First-principles data

formula; method; reactant As-N distance to the leaving group [Å]; Σ(Wiberg-Mayer bond orders) to the leaving ligand; relaxed bond stiffness (inverse compliance) of the bond being cleaved [N/m]; net Bader charge on the leaving group in the reactant [e]; ΔE_elec for dissociation into unrelaxed fragments [kJ/mol]
gas-phase reaction As(NiPr2)3 → As(NiPr2)2 + NiPr2; PBE0-D3(BJ); 1.854; 0.88; 267; -0.50; 249
gas-phase reaction AsMe2(NH2) → AsMe2 + NH2; PBE0-D3(BJ); 1.856; 0.93; 279; -0.50; 299
gas-phase reaction AsCl2(NH2) → AsCl2 + NH2; PBE0-D3(BJ); 1.812; 1.01; 318; -0.44; 304
gas-phase reaction As(NMe2)2 → As(NMe2) + NMe2; PBE0-D3(BJ); 1.838; 1.00; 282; -0.46; 253